Computed values

PET-MAD-S 1.6 (machine-learned potential) predicts that Ga$_2$InAsSb$_2$ in Imm2 (ε_[001] = +1.5%, uniaxial) (remark: without LO-TO splitting) has a maximum zone-center phonon frequency (no LO-TO splitting) of 230 cm^-1. rVV10 predicts that Hf2ZrS2Se4 in C2/m (-1% biaxial strain in the (001) plane) (remark: without LO-TO splitting) has a maximum zone-center phonon frequency (no LO-TO splitting) of 297 cm^-1.